DFT results

gaseous MoHI2 | ωB97M-V//PBE0-D3(BJ) | ground-state spin multiplicity 4
gas-phase reaction TaF5(PMe3) → TaF5 + PMe3 | a collision-limit estimate on CCSD(T)//PBE0-D3(BJ) (remark: not checked against measurements) | upper-limit estimate of log10(k_∞ / s⁻¹) at T = 200 °C 4.0 | upper-limit estimate of log10(k_∞ / s⁻¹) at T = 300 °C 6.3 | upper-limit estimate of log10(k_∞ / s⁻¹) at T = 400 °C 7.9
clean (110) facet of Mo, reaction MoCl5 → MoCl4* + Cl* at a full inhibitor layer of 2,2,6,6-tetramethyl-3,5-heptanedione (enol) (bound by Hthd → C11H19O2* + ½ H2; 1.3 per nm²), 1.54 nm² cell, gas at 10 Pa | transition-state theory on optB88-vdW//r²SCAN+rVV10 (remark: not checked against measurements; an upper limit; its electronic state is in doubt; other bonds change too; with estimated vibrations) | log10(r_net / s⁻¹) per site at 250 °C, competing reactions neglected 4.1 | log10(r_net / s⁻¹) per site at 400 °C, competing reactions neglected 4.1 | log10(r_net / s⁻¹) per site at 550 °C, competing reactions neglected 4.0
clean (111) facet of Cu, reaction Ru(EtCp)2 → C14H17Ru* + H* (by C-H scission; Ru(EtCp)2 = bis(ethylcyclopentadienyl)ruthenium), 0.88 nm² cell | r²SCAN+rVV10 (remark: crowded by its periodic images) | net Bader charge of the reacting Cu atom at the TS 0.20 e | net Bader charge of the reacting C atom at the TS -0.31 e | net Bader charge of the reacting H atom at the TS -0.09 e
an O vacancy in a stack of amorphous ZrO2 between Pt(111) electrodes, 3.9 Å from the electrode's outer plane at interface 1, in the amorphous ZrO2, at a site bonded to 3 Zr, 9.9×10¹³ per cm² | DFT-r2SCAN (remark: one site in one model; includes another atom's leaving its site) | number of electrons the electrode gains from the defect, from Bader analysis 0.79 | nearest Zr-Zr distance spanning the vacancy 3.45 angstrom
gas-phase reaction Nb(OEt)5 + SiH4 → NbH(OEt)4 + SiH3(OEt) | r²SCAN-D4//PBE0-D3(BJ) (remark: not checked against measurements) | ΔH(298 K) of reaction 45.9 kJ mol⁻¹
Ru(CO)3⁻ formation from gaseous Ru(CO)4 by electron-induced dipolar dissociation with loss of CO⁺ | PBE0-D3(BJ)//ωB97X-D3(BJ) (remark: not checked against measurements) | thermodynamic energy threshold E_thr at 0 K 13.98 eV
the reaction Ru(acac)2(CO)2* + O* → Ru(acac)(CO)2* + CH3C(O)2CHC(CH3)O* on Ru(0001), acac: acetylacetonate | rev-vdW-DF2 (remark: this method puts whole depositions too far uphill) | energy of reaction with all species adsorbed separately -0.55 eV
interstitial C near the interface of SiO2 on 4H-SiC(1-100), 0.9 Å into the 4H-SiC from interface 1, bonded to 3 C at charge +2, bonded to 3 C + 1 Si at charge -4 | HISS (remark: one site in one model; a metastable level in HSE06; includes a wider rearrangement of the stack; the defect moves or rebonds away from this site; not converged with the cell's size; an unsure charge correction; the same calculation in HSE06 missed its lab check) | E_t − E_v (-1/-2), 4H-SiC 1.90 eV
monoclinic ZrO2 (P21/c), interstitial Au, with the pure elements as reservoirs | r²SCAN with HSE06 band edges (remark: a lower state may be missing; not checked against measurements) | midgap formation energy 5.16 eV | defect charge state q (E_F at midgap) 1 e
amorphous SiO2 with 4.1 OH per nm², band of the bend of CH bonded to two C and Hf (the 2nd highest in wavenumber of 6 such; one mode per cell) at the reacting site after the step O-H* + O-Hf(C5H5)(NMe2)2* → (O)2Hf(C5H5)(NMe2)* + HNMe2 (earlier: HfCp(NMe2)3 binds at O-H and loses NMe2 as HNMe2), 1.5 nm² cell | r²SCAN+rVV10 (remark: not checked against measurements; one small patch, and a learned potential made the glass; the product may have lower forms) | infrared band strength per cell for out-of-plane polarisation 0.2 km/mol
interstitial C at the metastable form of the coincidence interface of Al-terminated θ-CuAl2(001) with Ta-terminated WC-type TaN(0001), one solute atom per 1.08 nm², matched at 3:15 surface cells, rotated by 15°, TaN strained by 0.1% and -3.7% | DFT-r2SCAN (remark: this method missed its lab check; an idealized interface, with no sites tried inside the TaN; the clean interface may be only metastable; the host has moments that may be an artifact; the conductor would break within itself first; the fracture surfaces are metastable) | solute-induced change in the work of separation per solute atom in the Rice-Wang model, solute on the TaN side after fracture (negative = embrittling) -0.91 eV | solute-induced change in the work of separation per unit area, with the solute left on the TaN fracture surface -0.13 J/m^2